Computed values

| Crystal | Space group | System | Method | Result |
|---|---|---|---|---|
| Nb$_{12}$Al$_{3}$Sn intermetallic | Pmmm | neutral antisite niobium on the aluminum sublattice (Nb$_{\mathrm{Al}}$) (site 2 of 2), 32-atom cell | PBEsol | density of states within about 0.4 eV of the Fermi energy 1.050 states/eV per atom |
| wolframite-type magnesium molybdate | P2/c | palladium on the molybdenum site (Pd$_{\mathrm{Mo}}$), 1 in 4 | PBEsol | substitution energy E$_{sub}$ 9.1 eV |